DFT results

Ca2OsO6 (space group P-3) by r2SCAN (remark: without LO-TO splitting) -> highest phonon wavenumber at q = 0 (without LO–TO splitting) 820 cm-1
monoclinic AtBiS (space group P2_1/m, monoclinic) by HSE06+D3(BJ) (remark: without LO-TO splitting) -> highest phonon wavenumber at q = 0 (without LO–TO splitting) 258 cm-1
tetragonal BGa3N2P2 (space group P-4m2, tetragonal), using the Al3BN2P2 cell parameters by r2SCAN (remark: without LO-TO splitting) -> highest phonon wavenumber at q = 0 (without LO–TO splitting) 747 cm-1
rhombohedral MgOSc2 (space group R3m, rhombohedral) by SevenNet-l3i5 (machine-learned potential) (remark: without LO-TO splitting) -> highest phonon wavenumber at q = 0 (without LO–TO splitting) 392 cm-1
monoclinic NiTi, under +3.6% shear between [100] and [010] by MEAM (force field) (remark: doubtful: it relaxed to a cell whose proportions differ from the given one's by over 8%; without LO-TO splitting) -> highest phonon wavenumber at q = 0 (without LO–TO splitting) 314 cm-1
orthorhombic Al3AsInP3 (space group Pmm2, orthorhombic), biaxial ε∥ = -0.75%, (001) plane by PBEsol (remark: without LO-TO splitting) -> highest phonon wavenumber at q = 0 (without LO–TO splitting) 444 cm-1
trigonal BiCsF6K (space group P3m1, trigonal) by HSE06 (remark: without LO-TO splitting) -> highest phonon wavenumber at q = 0 (without LO–TO splitting) 479 cm-1
La4Si3GeO14 (space group Pm) by r2SCAN (remark: without LO-TO splitting) -> highest phonon wavenumber at q = 0 (without LO–TO splitting) 1006 cm-1
cubic AlIrRhZn (space group F-43m, cubic), (110) plane strained biaxially by -2.4%, remaining dimensions unchanged by PBEsol (remark: without LO-TO splitting) -> highest phonon wavenumber at q = 0 (without LO–TO splitting) 360 cm-1
cubic PtSiTi (space group F-43m, cubic) by r2SCAN (remark: without LO-TO splitting) -> highest phonon wavenumber at q = 0 (without LO–TO splitting) 295 cm-1
trigonal Al2OTi6 (space group P-3m1, trigonal) by PBEsol (remark: without LO-TO splitting) -> highest phonon wavenumber at q = 0 (without LO–TO splitting) 497 cm-1
B3Al2P2Sb3 (space group R3m) by HSE06 (remark: without LO-TO splitting) -> highest phonon wavenumber at q = 0 (without LO–TO splitting) 695 cm-1
trigonal F6GaInMn (space group P312, trigonal), biaxial ε∥ = +3%, (0001) plane by PBEsol0 (remark: without LO-TO splitting) -> highest phonon wavenumber at q = 0 (without LO–TO splitting) 513 cm-1
monoclinic CaLaO6SbZn (space group Cm, monoclinic) by r2SCAN (remark: without LO-TO splitting) -> highest phonon wavenumber at q = 0 (without LO–TO splitting) 710 cm-1
chalcopyrite GaLiSe2 by PET-OMat-S+D3(BJ) (machine-learned potential) (remark: without LO-TO splitting) -> highest phonon wavenumber at q = 0 (without LO–TO splitting) 369 cm-1
monoclinic Ba4BrFP2 (space group P2/m, monoclinic) by r2SCAN+D4 (remark: without LO-TO splitting) -> highest phonon wavenumber at q = 0 (without LO–TO splitting) 244 cm-1
monoclinic AlAsIn2P2 (space group Cm, monoclinic), at 1 gigapascals by r2SCAN (remark: without LO-TO splitting) -> highest phonon wavenumber at q = 0 (without LO–TO splitting) 413 cm-1
tetragonal AgCuMgSnTe4 (space group I-4, tetragonal), +2% uniaxial deformation along [001] by PBEsol (remark: without LO-TO splitting) -> highest phonon wavenumber at q = 0 (without LO–TO splitting) 256 cm-1
monoclinic CaCu2S3SeSi (space group Cm, monoclinic) by r2SCAN (remark: without LO-TO splitting) -> highest phonon wavenumber at q = 0 (without LO–TO splitting) 514 cm-1
tetragonal CdSe2Sn (space group P-4m2, tetragonal) by PET-OMat-S (machine-learned potential) (remark: without LO-TO splitting) -> highest phonon wavenumber at q = 0 (without LO–TO splitting) 169 cm-1
cubic RhSbV (space group F-43m, cubic), at 7.5 gigapascals by r2SCAN (remark: without LO-TO splitting) -> highest phonon wavenumber at q = 0 (without LO–TO splitting) 237 cm-1
CuPt-ordered InP0.5As0.5 by PET-OMat-S (machine-learned potential) (remark: without LO-TO splitting) -> highest phonon wavenumber at q = 0 (without LO–TO splitting) 288 cm-1
trigonal Hg2Se3Zn (space group P3m1, trigonal), at 8 gigapascals by r2SCAN (remark: without LO-TO splitting) -> highest phonon wavenumber at q = 0 (without LO–TO splitting) 253 cm-1
orthorhombic Al9NbWZr (space group Fmm2, orthorhombic) by PET-OMAD-S (machine-learned potential) (remark: without LO-TO splitting) -> highest phonon wavenumber at q = 0 (without LO–TO splitting) 372 cm-1